DFT results

1. Sn2TiS2Se4 (P-3m1), +3% biaxial strain in the (0001) plane: PBEsol+DMFT max. long-lived d moment (PM state) 0.044 Bohr magnetons, largest instantaneous d-electron local moment 1.399 Bohr magnetons
2. trigonal NiCu2 (P-3m1), +0.75% axial strain in the [11-20] direction: PBEsol+DMFT max. long-lived d moment (PM state) 0.200 Bohr magnetons, largest instantaneous d-electron local moment 1.000 Bohr magnetons, ratio of the quasiparticle effective mass to the band mass 1.744
3. tetragonal Ti2Mn2Al3Ga (I4mm): PBEsol+DMFT max. long-lived d moment (PM state) 2.396 Bohr magnetons, largest instantaneous d-electron local moment 2.846 Bohr magnetons
4. tetragonal MnFe2ZnN (P4/mmm): PBEsol+DMFT max. long-lived d moment (PM state) 2.981 Bohr magnetons, largest instantaneous d-electron local moment 3.272 Bohr magnetons
5. tetragonal Hf2NbC2N (I4mm), fixed Hf2ZrC2N cell: PBEsol+DMFT max. long-lived d moment (PM state) 0.055 Bohr magnetons, largest instantaneous d-electron local moment 1.655 Bohr magnetons, ratio of the quasiparticle effective mass to the band mass 1.040
6. trigonal Cr7Al2 (P-3m1): PBEsol+DMFT max. long-lived d moment (PM state) 0.389 Bohr magnetons, largest instantaneous d-electron local moment 2.049 Bohr magnetons, ratio of the quasiparticle effective mass to the band mass 1.318
7. monoclinic HfNbSi4C6 (Cm): PBEsol+DMFT max. long-lived d moment (PM state) 0.247 Bohr magnetons, largest instantaneous d-electron local moment 1.641 Bohr magnetons, ratio of the quasiparticle effective mass to the band mass 1.091
8. YCo2Sn (Fm-3m): PBEsol+DMFT max. long-lived d moment (PM state) 0.620 Bohr magnetons, largest instantaneous d-electron local moment 1.492 Bohr magnetons, ratio of the quasiparticle effective mass to the band mass 2.467
9. Cr3SnGe2 (P6/mmm): PBEsol+DMFT max. long-lived d moment (PM state) 0.555 Bohr magnetons, largest instantaneous d-electron local moment 2.056 Bohr magnetons, ratio of the quasiparticle effective mass to the band mass 1.542
10. orthorhombic TaNiAl (Imma): PBEsol+DMFT max. long-lived d moment (PM state) 0.087 Bohr magnetons, largest instantaneous d-electron local moment 1.039 Bohr magnetons, ratio of the quasiparticle effective mass to the band mass 1.133
11. Co2Ga3 (P-3m1): PBEsol+DMFT max. long-lived d moment (PM state) 0.211 Bohr magnetons, largest instantaneous d-electron local moment 1.385 Bohr magnetons, ratio of the quasiparticle effective mass to the band mass 1.410
12. orthorhombic Ti4CN3 (Pmmm): PBEsol+DMFT max. long-lived d moment (PM state) 0.110 Bohr magnetons, largest instantaneous d-electron local moment 1.454 Bohr magnetons, ratio of the quasiparticle effective mass to the band mass 1.158
13. orthorhombic ZnVAlO4 (Imma): PBEsol+DMFT max. long-lived d moment (PM state) 1.962 Bohr magnetons, largest instantaneous d-electron local moment 2.158 Bohr magnetons
14. Ta3WCo2 (Fmm2): PBEsol+DMFT max. long-lived d moment (PM state) 0.069 Bohr magnetons, largest instantaneous d-electron local moment 1.441 Bohr magnetons, ratio of the quasiparticle effective mass to the band mass 1.074
15. monoclinic RhPt2Al2 (C2/m): PBEsol+DMFT max. long-lived d moment (PM state) 0.042 Bohr magnetons, largest instantaneous d-electron local moment 1.090 Bohr magnetons, ratio of the quasiparticle effective mass to the band mass 1.039
16. triclinic CuNb2S5O (P1), +4.5% axial strain in the [010] direction: PBEsol+DMFT max. long-lived d moment (PM state) 0.046 Bohr magnetons, largest instantaneous d-electron local moment 1.617 Bohr magnetons, ratio of the quasiparticle effective mass to the band mass 1.023
17. tetragonal Ir2CoAl3 (P4/mmm): PBEsol+DMFT max. long-lived d moment (PM state) 0.256 Bohr magnetons, largest instantaneous d-electron local moment 1.353 Bohr magnetons, ratio of the quasiparticle effective mass to the band mass 1.441
18. layered lithium niobite, +1% axial strain in the [11-20] direction: PBEsol+DMFT max. long-lived d moment (PM state) 0.000 Bohr magnetons, largest instantaneous d-electron local moment 1.512 Bohr magnetons
19. tetragonal ScIrPdIn (I-4m2): PBEsol+DMFT max. long-lived d moment (PM state) 0.000 Bohr magnetons, largest instantaneous d-electron local moment 0.735 Bohr magnetons, ratio of the quasiparticle effective mass to the band mass 1.008
20. orthorhombic Ir2RhAl3 (Cmmm): PBEsol+DMFT max. long-lived d moment (PM state) 0.067 Bohr magnetons, largest instantaneous d-electron local moment 1.118 Bohr magnetons, ratio of the quasiparticle effective mass to the band mass 1.043
21. tetragonal BaNiSn3 (I4mm): PBEsol+DMFT max. long-lived d moment (PM state) 0.041 Bohr magnetons, largest instantaneous d-electron local moment 0.942 Bohr magnetons, ratio of the quasiparticle effective mass to the band mass 1.097
22. trigonal Fe2Co3Ge (P-3m1): PBEsol+DMFT max. long-lived d moment (PM state) 2.579 Bohr magnetons, largest instantaneous d-electron local moment 2.779 Bohr magnetons
23. tetragonal ScRhGa5 (P4/mmm): PBEsol+DMFT max. long-lived d moment (PM state) 0.031 Bohr magnetons, largest instantaneous d-electron local moment 1.142 Bohr magnetons, ratio of the quasiparticle effective mass to the band mass 1.014
24. tetragonal CaYNi2 (P4/mmm): PBEsol+DMFT max. long-lived d moment (PM state) 0.053 Bohr magnetons, largest instantaneous d-electron local moment 0.945 Bohr magnetons, ratio of the quasiparticle effective mass to the band mass 1.182
25. orthorhombic CrNb2CN2 (Immm), biaxially strained by -3% in the (010) plane: PBEsol+DMFT max. long-lived d moment (PM state) 1.989 Bohr magnetons, largest instantaneous d-electron local moment 2.562 Bohr magnetons
26. full-Heusler MnCo2Si, biaxially strained by +4.5% in the (110) plane: PBEsol+DMFT max. long-lived d moment (PM state) 3.394 Bohr magnetons, largest instantaneous d-electron local moment 3.578 Bohr magnetons
27. cubic MoRu (Pm-3m): PBEsol+DMFT max. long-lived d moment (PM state) 0.333 Bohr magnetons, largest instantaneous d-electron local moment 1.814 Bohr magnetons, ratio of the quasiparticle effective mass to the band mass 1.331
28. monoclinic LuNbS4 (C2/c): PBEsol+DMFT max. long-lived d moment (PM state) 0.053 Bohr magnetons, largest instantaneous d-electron local moment 1.624 Bohr magnetons
29. cubic Nb6ReAl (Pm-3): PBEsol+DMFT max. long-lived d moment (PM state) 0.053 Bohr magnetons, largest instantaneous d-electron local moment 1.732 Bohr magnetons, ratio of the quasiparticle effective mass to the band mass 1.087
30. monoclinic BaSr2NiO4 (C2/c): PBEsol+DMFT max. long-lived d moment (PM state) 1.869 Bohr magnetons, largest instantaneous d-electron local moment 1.915 Bohr magnetons
31. tetragonal MgZr2Rh (P4mm), +1.5% uniaxial deformation along [110], cell otherwise fixed: PBEsol+DMFT max. long-lived d moment (PM state) 0.000 Bohr magnetons, largest instantaneous d-electron local moment 1.133 Bohr magnetons, ratio of the quasiparticle effective mass to the band mass 1.018
32. Ti3Mo3Au2 (R32): PBEsol+DMFT max. long-lived d moment (PM state) 0.184 Bohr magnetons, largest instantaneous d-electron local moment 1.802 Bohr magnetons, ratio of the quasiparticle effective mass to the band mass 1.173